compound	space group	method	formation enthalpy [eV/atom]	experiment
Y2Sc4AlGaN8	P1	PET-MAD-S 1.6 (machine-learned potential)	-1.72	-
ordered CdSe0.5S0.5	Pmn21	AM05	-0.59	-
WSeTe	P63mc	rev-vdW-DF2	-0.28	-
zinc-blende ZnO	-	GGA-PBEsol	-1.48	ZnO (zincite, P63mc): formation enthalpy = -348.3 kJ/mol, or -1.805 eV/atom (298 K)